When TiN(100) (Fm3̄m) grown on CdF₂(110) (Fm3̄m) is calculated with r²SCAN+rVV10 (remark: this method failed a lab check: work of separation), the work of separation (WoS) is 1.47 J/m^2.
When Ta(110) (Im3̄m) grown on Ge(110) (Fd3̄m) is calculated with r²SCAN+rVV10 (remark: this method failed a lab check: work of separation), the work of separation (WoS) is 3.29 J/m^2.
When a film of AlY on a-HfO₂ is calculated with r²SCAN with HSE06 band edges (remark: a learned potential made the glass; doubtful), the hole Schottky barrier is 4.50 eV.
When AlAs(110) (F4̄3m) grown on PdSe₂(001) (Pbca) is calculated with r²SCAN+rVV10, the work of separation (WoS) is 0.410 J/m^2, the smallest cross-interface atomic separation is 2.61 angstrom and the potential step due to the interface dipole is 0.331 eV.
When Pt(111) (Fm3̄m) grown on SrCl₂(111) (Fm3̄m) is calculated with r²SCAN+rVV10 (remark: this method failed a lab check: work of separation), the work of separation (WoS) is 0.761 J/m^2.
We ran r²SCAN+rVV10 on AlAs(110) (F4̄3m) grown on ZnSnF₆(011̄2) (R3̄) and found that its work of separation (WoS) is 0.930 J/m^2, its smallest cross-interface atomic separation is 1.75 angstrom and its potential step due to the interface dipole is -1.56 eV.
We ran r²SCAN+rVV10 on Pt(110) (Fm3̄m) grown on BP(110) (F4̄3m) and found that its smallest cross-interface atomic separation is 2.11 angstrom and its potential step due to the interface dipole is -0.0523 eV.
We ran r²SCAN+rVV10 on Pm-3m FeRh(100) on Fm-3m SrS(100) (remark: this method failed a lab check: work of separation) and found that its work of separation (WoS) is 1.37 J/m^2.
When RuO₂(100) (P4₂/mnm) grown on CaWO₄(001) (I4₁/a) is calculated with r²SCAN+rVV10 (remark: this method failed a lab check: work of separation), the work of separation (WoS) is 1.22 J/m^2.
When Ta₆BeGe₂ (space group P6̄2m) is calculated with DFT (PBEsol), the magnetization M is 0.00 μ_B/atom.
When the interface of InₓGa₁₋ₓSb (x = 0.25) with AlAs₁₋ₓSbₓ (x = 0.25) on a (001) GaAs₀.₂₅Sb₀.₇₅ substrate is calculated with HSE06 + SOC, the E_c(AlAs₀.₇₅Sb₀.₂₅) - E_c(In₀.₂₅Ga₀.₇₅Sb) is -0.0347 eV, the E_v(In₀.₂₅Ga₀.₇₅Sb) - E_v(AlAs₀.₇₅Sb₀.₂₅) is 0.920 eV, the calculated E_g(In₀.₂₅Ga₀.₇₅Sb) is 0.460 eV and the calculated E_g(AlAs₀.₇₅Sb₀.₂₅) is 1.35 eV.
When Fm-3m Na2O(111) on R-3m Al4C3(0001) is calculated with r²SCAN+rVV10 with HSE06 band edges, the E_v(Na₂O) - E_v(Al₄C₃) is -1.92 eV and the E_c(Na₂O) - E_c(Al₄C₃) is -0.474 eV.
When the K₂Pt(110) (Fm3̄m)/InAs(110) (F4̄3m) heterojunction is calculated with r²SCAN+rVV10 with HSE06 band edges, the E_v(K₂Pt) - E_v(InAs) is -0.694 eV and the E_c(K₂Pt) - E_c(InAs) is 0.840 eV.
We ran r²SCAN+rVV10 on Al(100) (Fm3̄m) grown on Ti₂C(100) (Fd3̄m) and found that its work of separation (WoS) is 2.85 J/m^2, its smallest cross-interface atomic separation is 2.04 angstrom and its work function of Al minus that of Ti₂C is 0.542 eV.
When MgHf₃N (space group Pm3̄m) is calculated with DFT (r2SCAN), the formation energy is -0.70 eV atom⁻¹.
We ran r²SCAN+rVV10 on Fm-3m RbCl(100) on Fm-3m NaBr(100) and found that its work of separation (WoS) is 0.178 J/m^2, its smallest cross-interface atomic separation is 2.81 angstrom and its potential step due to the interface dipole is -0.544 eV.